Computed values

We ran r2SCAN ΔSCF on r2SCAN+rVV10 geometries on an N atom (in C6H19AlN3; bonded to 2 C and Al; one of 2 alike) of reacted Al(NMe2)3 (turned into C6H19AlN3 (with H from the slab, on Si)) on H-terminated Si(100)-(2×1) (one H per dimer atom) (θ = 0.85 nm⁻²) (remark: not checked against measurements; other products may be lower) and found that its ΔE_B(N 1s) relative to N bonded to 2 C and Al in Al(NMe2)3(g) is -1.10 eV, its initial-state part of the N 1s shift (relative to N bonded to 2 C and Al in gaseous Al(NMe2)3) is 0.16 eV and its final-state (screening) part of the N 1s shift (relative to N bonded to 2 C and Al in gaseous Al(NMe2)3) is -1.26 eV.
We ran RPBE ΔSCF on r2SCAN+rVV10 geometries on an N atom (bonded to 2 C) of intact adsorbed 1,2,4-triazole on Ru(0001), with a full layer of H in fcc hollows (coverage 0.99 per nm²) (remark: not checked against measurements; a charge-transfer final state, so the main line may lie higher) and found that its core-level N 1s binding-energy shift (relative to N bonded to 2 C in gaseous triazole, after adding the adsorbate-free surface's work function) is -1.05 eV.
When an N atom (bonded to 2 C, and to Hf of the surface) of intact adsorbed pyridine on amorphous HfO2 surface at a coverage of 6.7 F atoms per nm² (θ = 0.84 nm⁻²) is calculated with HSE06 ΔSCF on r2SCAN+rVV10 geometries (remark: not checked against measurements; one small patch, and a learned potential made the glass; the surface is metastable, as it has a lower form), the core-level N 1s binding-energy shift (relative to N bonded to 2 C in gaseous pyridine) is 0.91 eV.
When an N atom (in C8H19HfN2; bonded to 2 C and Hf; accepting an H bond from O) of the adsorbed product of the step O-Hf(NEt2)3* → O-Hf(NEt2)(NEtCHMe)* + HNEt2 (earlier: Hf(NEt2)4 binds at O-H and loses NEt2 as HNEt2) on OH-terminated α-cristobalite SiO2(101) bearing 4.9 single Si–OH groups per square nanometer (θ = 0.61 nm⁻²) is calculated with r2SCAN ΔSCF on r2SCAN+rVV10 geometries (remark: not checked against measurements; the product may have lower forms), the core-level N 1s binding-energy shift (relative to N bonded to 2 C and Hf in gaseous Hf(NEt2)4) is 0.49 eV, the initial-state part of the N 1s shift (relative to N bonded to 2 C and Hf in gaseous Hf(NEt2)4) is 0.89 eV and the final-state (screening) part of the N 1s shift (relative to N bonded to 2 C and Hf in gaseous Hf(NEt2)4) is -0.40 eV.